Compound & Symmetry & Case & Theory & Remark & Result & experiment \\
\hline
tetragonal PmAg$_{5}$Zn & No. 131 & - & GGA-PBEsol & - & D$_{calc}$ 9.62 g cm⁻³; D(E$_{F}$) 0.42 per eV per atom & - \\
monoclinic CsPb$_{2}$FeO$_{6}$ & No. 12 & - & r2SCAN+rVV10 & - & enthalpy of formation -1.26 eV per atom & - \\
triclinic LiCrVO$_{6}$ & No. 1 & - & r2SCAN+U & - & atomic volume 15.8 Å^3/atom & - \\
TlCoF4 & P4/mbm & - & r2SCAN+U & - & maximum atomic magnetic moment μ$_{max}$ 3.09 μ_B; J$_{s}$ 0.00 T; energy of the lowest non-ferromagnetic order relative to the ferromagnetic state -81 meV per magnetic atom & - \\
monoclinic MnGeF$_{7}$ & No. 4 & - & r2SCAN+U+rVV10 & the magnetic order is undecided & magnetization M 0.44 μ_B/atom & - \\
cubic U$_{2}$Os$_{6}$B & No. 225 & - & r²SCAN & - & magnetization M 0.00 μ_B/atom & - \\
PbPtF4 & I4/mcm & - & r²SCAN & - & theoretical energy gap 2.12 eV & - \\
monoclinic LiAgB$_{2}$O$_{4}$ & No. 4 & - & r2SCAN+rVV10 & - & incompressibility 59 GPa & - \\
RhPtAg2Cd4 & P4mm & - & r2SCAN+rVV10 & - & enthalpy of formation -0.17 eV per atom & - \\
CoF3 & Cmmm & transition: Néel & r2SCAN+U fit to orders & - & Curie–Weiss temperature Θ$_{CW}$ from exchange parameters fitted to magnetic orderings -1000 K; magnon band width W$_{mag}$ (fit to spin configurations) 114 meV; magnon velocity from energy mapping 38.2 km s⁻¹ & - \\
CuAlO(PO4) & C2/m & - & r²SCAN & - & shear modulus G 50 GPa; modulus of elasticity 125 GPa & - \\
CuF3 & P6322 & - & GGA-PBE & - & enthalpy of formation -1.32 eV per atom & - \\
Mn2GeSe4 & I-42m & - & r²SCAN & - & magnetization M 0.00 μ_B/atom & - \\
MnFeCoSi6 & Pmm2 & - & r²SCAN & - & maximum atomic magnetic moment μ$_{max}$ 0.52 μ_B; J$_{s}$ 0.00 T; absolute spin polarisation at the Fermi level 0.0 %; energy of the lowest non-ferromagnetic order relative to the ferromagnetic state -1.7 meV per magnetic atom & - \\
LuAsO4 & I41/a & - & HSE & - & theoretical lowest direct bandgap 5.93 eV; D$_{calc}$ 7.72 g cm⁻³; signed distance to the hull of all other phases (positive above) 20 meV atom⁻¹ & - \\
monoclinic silver telluride (Ag$_{2}$Te) & No. 14 & - & GGA-PBE & - & D$_{calc}$ 7.29 g cm⁻³; signed distance to the hull of all other phases (positive above) 14 meV atom⁻¹; E$_{coh}$ 2.53 eV per atom; D(E$_{F}$) 0.02 per eV per atom & density 8.405 g/cm³ (III, hessite, monoclinic, 298 K, natural mineral), cohesive energy 2.82 eV per atom (heats of formation) \\